DFT results

BEEF-vdW predicts that VPt2SSe5 [P3m1] (fixed TaPt2SSe5 cell) (remark: doubtful: it relaxed to a cell whose proportions differ from the given one's by over 8%) has a net spin moment of 0.1 Bohr magnetons per atom.
GGA-PBEsol gives Ti5VAg8 [Cmmm] (+2.4% biaxial strain in the (001) plane) (remark: not the ground state) a net spin moment of 0.1 Bohr magnetons per atom.
GGA-PBEsol predicts that GdYP2 [R-3m] has a net spin moment of 1.7 Bohr magnetons per atom.
SOGGA gives lanthanum cobalt nitride (La3Co2N6) [I4/mmm] a net spin moment of 0.2 Bohr magnetons per atom.
LDA predicts that ZrMn4In [F-43m] (spins parallel) has a net spin moment of 0.0 Bohr magnetons per atom.
WC predicts that intermetallic Co4NiAl3 [P4mm] has a net spin moment of 0.6 Bohr magnetons per atom.
HSE12 predicts that Sc4Mn2Fe2Si3Ge [Pm] ((010) in-plane biaxial strain of -3%) has a net spin moment of 1.1 Bohr magnetons per atom.
GGA-PBEsol predicts that intermetallic Zr2IrCo [R-3m] has a net spin moment of 0.0 Bohr magnetons per atom.